DFT results

We ran r2SCAN+rVV10 on SiMe2(NMe2)2 adsorbed on amorphous SiO2 with 2.1 OSiMe3 and 2.1 OH per nm² (associative (non-dissociative) adsorption at 0.69 nm⁻²) (remark: one small patch, and a learned potential made the glass; the surface is metastable, as it has a lower form) and found that its net charge of the adsorbed species by Bader partitioning is 0.10 e and its adsorption-induced change in vacuum level, ΔE_vac is -0.46 eV.

When HfCl4 on bare beta-Si3N4(10-10) (associative (non-dissociative) adsorption at 0.76 nm⁻²) is calculated with r2SCAN+rVV10 (remark: partly dissociated, with a bond stretched by over 18%; at best metastable, as a reacted form is lower in r2SCAN+rVV10), the net charge of the adsorbed species by Bader partitioning is -0.12 e and the adsorption-induced change in vacuum level, ΔE_vac is -0.30 eV.